Gd₁₇BiO₂₇ (P3, trigonal) was studied in r2SCAN, where its elongation of the equilibrium shape equals 1.

Within G0W0@r2SCAN, Zn₃TeS₂ (Cc, monoclinic) is found to have a calculated band gap by G0W0 of 2.95 eV.

NaCl-type scandium monosulfide was studied in r2SCAN, where its density equals 3.62 g/cm³, its cohesive energy equals 5.60 eV/atom and its states at Fermi level equals 0.512 per eV per atom. When it is measured, the density is 3.59 g/cm³ (pycnometry).

Na₅WSbSe₈ (C2, monoclinic) was studied in r2SCAN+rVV10, where its shear modulus equals 8 GPa and its Young's modulus equals 20 GPa.

defect chalcopyrite CdAl2Te4 (I-4) was studied in the study of doping limits (r2SCAN+rVV10, against HSE06's band edges), where its p-type doping limit above the valence-band top equals 0.45 eV, its n-type doping limit below the conduction-band bottom equals 0.55 eV and its higher doping limit equals 0.55 eV.

Ba₇Ca₁₆BeBr₄₈ (P31m, trigonal) was studied in r2SCAN0, where its magnetic moment equals 0.00 μB per atom.

Within r2SCAN, Cu₃AsS₄ (P4̄3m, cubic) is found to have a magnetic moment of 0.00 μB per atom.

Within r2SCAN, the (101̄0) surface plane of SbSi₆N₇ (P31c, trigonal) (against: Si) is found to have a semilocal ionisation energy of 5.46 eV and a semilocal electron affinity of 2.51 eV.

The (101̄1) surface plane of Sc₃V₁₃C₁₄ (R32, rhombohedral) was studied in r2SCAN, where its surface energy equals 1.59 J/m².

BaAgTeF (P4/nmm, tetragonal) was studied in HSE06, where its calculated least direct gap equals 2.52 eV.

Cs₄ZnSe₄ (P2₁2₁2, orthorhombic) was studied in r2SCAN+rVV10, where its volume equals 41.5 Å³ per atom.

Within RPBE, the (111) surface plane of CaLaPb₆ (Fm3̄m, cubic) (slab: large) is found to have an adsorption energy of H by RPBE of 0.47 eV, an adsorption energy of CO by RPBE of -0.51 eV and an adsorption energy of H less that of CO by RPBE of 0.99 eV.

Within r2SCAN+U, In₁₁CrW₁₂O₄₈ (Fmmm, orthorhombic) is found to have a shear modulus of 94 GPa and a Young's modulus of 246 GPa.

The (100) surface plane of Ba₃AlN₃ (P2₁/c, monoclinic) was studied in r2SCAN+rVV10, where its surface energy equals 0.46 J/m².

Within r2SCAN, WMoGa₂B₂ (Pmmn, orthorhombic) is found to have a bulk modulus of 236 GPa.

BeGa₂SiAs₄ (I4̄, tetragonal) was studied in r2SCAN, where its volume equals 20.7 Å³ per atom.

CsRhTe₂ (R3̄m, rhombohedral) was studied in r2SCAN+rVV10, where its volume equals 30.4 Å³ per atom.

Within RPBE, the (0001) surface plane of VCo₃Cu (R3̄m, rhombohedral) (slab: large) is found to have an adsorption energy of H by RPBE of -0.15 eV, an adsorption energy of S by RPBE of -0.95 eV and an adsorption energy of H less that of S by RPBE of 0.80 eV.

Within r2SCAN, the (102) surface plane of RuAsP (P2₁2₁2₁, orthorhombic) (remark: on (102), nearest to Ru) is found to have a barrier to splitting adsorbed H2 in r2SCAN of 0.26 eV and a transition-state energy for splitting H2 in r2SCAN of -0.30 eV.

Within r2SCAN, Mn₄FeGa₃ (P4/mmm, tetragonal) is found to have a density of 7.45 g/cm³, an energy above competing phases of 28 meV/atom, a cohesive energy of 3.43 eV/atom and a states at Fermi level of 0.45 per eV per atom.

The (010) surface plane of RbBa₂Pt₈ (Cm, monoclinic) was studied in r2SCAN, where its surface energy equals 1.11 J/m².

SrIrSb (P2₁3, cubic) was studied in r2SCAN, where its magnetic moment equals 0.00 μB per atom.

PtIr₂O₆ (P4₂/mnm, tetragonal) was studied in r2SCAN, where its formation energy equals -0.82 eV per atom.

The (001) surface plane of WSi (P4/nmm, tetragonal) (slab: large) was studied in RPBE, where its adsorption energy of H by RPBE equals -0.42 eV.